DFT results

When the Ga₂Mg₄N (110) surface (I4₁/amd) (7.5 Å film) is calculated with mBEEF (remark: doubtful: it includes the strain energy of another functional's geometry), the surface energy σ is 1.25 J m⁻².
We ran SCAN on the (11-20) surface of HgPbO3 (R-3) (8.7 Å film) and found that its IP is 6.72 eV.
We ran PBEsol on Cu₆Pt (R-3) and found that its D(E) averaged from about 0.4 eV below to about 0.4 eV above EF is 0.325 states/eV per atom.
We ran PBEsol on a Zn-for-Co substitution (Zn(Co)) (next to 2 Co and 10 Cu) in Cu₅PtCo₂ (Cmmm) (1 in 8) and found that its D(E) averaged from about 0.4 eV below to about 0.4 eV above EF is 0.843 states/eV per atom, its spin polarization ratio near the Fermi energy is -59.68 % and its highest spin magnetic moment among all atomic sites is 1.641 μ_B.